## Hf₃Zr₃Al₂N₂ (Amm2, No. 38), Al(Hf)× (14-fold site), 30 atoms/cell
DFT-PBEsol results
near-Fermi-level density of states (DOS, window half-width ≈ 0.4 eV): 0.546 states/eV per atom

## filled skutterudite LaFe₄Sb₁₂, Ru(Fe), dopant: Ru, 25%
DFT-PBEsol results
remark: doubtful
near-Fermi-level density of states (DOS, window half-width ≈ 0.4 eV): 0.347 states/eV per atom
spin polarization P close to the Fermi level: -24.18 %

## Al
DFT-PBE results
remark: doubtful
near-Fermi-level density of states (DOS, window half-width ≈ 0.4 eV): 0.376 states/eV per atom

## W₃MoTe₈ (Pm, No. 6)
PBE+D3(BJ) results
near-Fermi-level density of states (DOS, window half-width ≈ 0.4 eV): 0.307 states/eV per atom

## LuFeNiB2C (I-4m2)
SCAN results
remark: doubtful
near-Fermi-level density of states (DOS, window half-width ≈ 0.4 eV): 0.334 states/eV per atom
spin polarization P close to the Fermi level: -47.57 %

## Mg2Y4Ni2CuAg (Amm2)
DFT (LDA) results
near-Fermi-level density of states (DOS, window half-width ≈ 0.4 eV): 0.718 states/eV per atom
energy relative to the composition-weighted average of MgY₂NiAg and MgY₂NiCu in their Cmmm forms: 2.536 meV atom⁻¹

## TaC (F-43m), neutral C vacancy, 32-atom cell
DFT-PBE results
near-Fermi-level density of states (DOS, window half-width ≈ 0.4 eV): 0.456 states/eV per atom

## TiAl (Pmmm), Zn substituting for Ti (next to 5 Al and 7 Ti), 8.33% Zn
DFT-PBE results
near-Fermi-level density of states (DOS, window half-width ≈ 0.4 eV): 0.896 states/eV per atom